First-principles data

We ran DFT (r2SCAN) on TlAu3Ga2O6 (P63/mcm) and found that its volumetric mass density is 10.73 g/cm3, its E_compound − E_competing phases is 58 meV per atom and its atomization energy per atom is 3.95 eV atom⁻¹.
When Ba3Y4O9 (R3) is calculated with DFT (r2SCAN), the volumetric mass density is 5.55 g/cm3, the E_compound − E_competing phases is 11 meV per atom and the atomization energy per atom is 6.48 eV atom⁻¹.
We ran DFT (r2SCAN) on BiNbO4 (P-1) and found that its volumetric mass density is 7.36 g/cm3, its E_compound − E_competing phases is 8 meV per atom and its atomization energy per atom is 5.64 eV atom⁻¹. In the lab, BiNbO4 (phase not stated) shows a density of 7.297 g/cm³ (from XRD lattice parameters).
When cubic Tl4Al3Ge3O12F (P-43n, no. 218) is calculated with DFT (r2SCAN), the volumetric mass density is 5.26 g/cm3, the E_compound − E_competing phases is 19 meV per atom and the atomization energy per atom is 4.98 eV atom⁻¹.
When orthorhombic KInSb4 (Fdd2, no. 43) is calculated with r²SCAN+rVV10, the volumetric mass density is 5.25 g/cm3, the E_compound − E_competing phases is 72 meV per atom and the atomization energy per atom is 2.68 eV atom⁻¹.
When MgP4 (P41212) is calculated with r²SCAN+rVV10, the volumetric mass density is 2.53 g/cm3 and the atomization energy per atom is 3.61 eV atom⁻¹. As measured, MgP4 (CdP4 type, P21/c) has a density of 2.56 g/cm³ (powder, directly measured density).
When monoclinic Ga3SiCN3 (Pm, no. 6) is calculated with DFT (r2SCAN), the volumetric mass density is 5.48 g/cm3, the E_compound − E_competing phases is 52 meV per atom and the atomization energy per atom is 4.99 eV atom⁻¹.
We ran DFT (r2SCAN) on hexagonal SrNiH3 (P63/mmc, no. 194) and found that its volumetric mass density is 4.51 g/cm3, its E_compound − E_competing phases is 63 meV per atom, its atomization energy per atom is 3.11 eV atom⁻¹ and its total DOS at the Fermi energy is 0.27 per eV per atom.